Formula  Space group  Theory  Remark  Energy of formation [eV per atom]
K₂AlH₅  P4/mmm  hybrid DFT (HSE06)  doubtful: it includes the strain energy of another functional's geometry  -0.3
BaMgBiH  P4/nmm  DFT (r2SCAN)  -  -0.8
HfRu₃B  Pm3̄m  RPA@r2SCAN  -  -0.5
ordered SrSb₂.₅As₀.₅  Cm  DFT (PBEsol)  -  -0.4
BaSrZr2O6  Imm2  hybrid DFT (HSE06)  -  -3.4
SiSSe  I2₁2₁2₁  hybrid DFT (HSE06)  -  -0.6
Cu₂ZnSiTe₄  I4̄  DFT (r2SCAN)  -  -0.2
ordered W₀.₇₅Mo₀.₂₅Si₂  P4/mmm  r2SCAN+SOC  -  -0.3
ZnGaSn  Fmmm  DFT (PBEsol)  -  0.1
CaLaAu₂  Fm3̄m  DFT (PBEsol)  -  -0.8
Ba₂CuO₂F  R3̄m  SevenNet-l3i5 (machine-learned potential)  -  -2.4
Pb₂Sn₂SeS₂Te  Pmmm  DFT (PBEsol)  -  -0.4
K₄H₂ClBr  P2/m  DFT-LDA  doubtful: it includes the strain energy of another functional's geometry  -1.1
HfZr2N2  Immm  DFT (r2SCAN)  -  -1.6
Y4Se3S3  Pmc21  PET-OMat-S (machine-learned potential)  -  -2.0
TaNi₆Cu  P6̄m2  DFT (r2SCAN)  -  -0.1
Cs2PbH4  I4/mmm  vdW-DF2  -  -0.1
ordered Sn₀.₅Ge₂.₅Pb₂  R3m  DFT (PBEsol)  -  0.2
Cu₂PbTe₃  Imm2  DFT-LDA  doubtful: it includes the strain energy of another functional's geometry  0.0
SrMnRhAs₂  F222  hybrid DFT (HSE06)  doubtful: it relaxed to a cell whose proportions differ from the given one's by over 8%  -0.8
TaGa₂Al  I4̄m2  SCAN+rVV10  -  -0.3
W2Ru3Ir3  Amm2  DFT-LDA  doubtful: it includes the strain energy of another functional's geometry  -0.3
LiAlPb₂O₆  R3  DFT (PBEsol)  -  -1.6
Nb2CrMo3  R-3m  r2SCAN+rVV10  -  0.1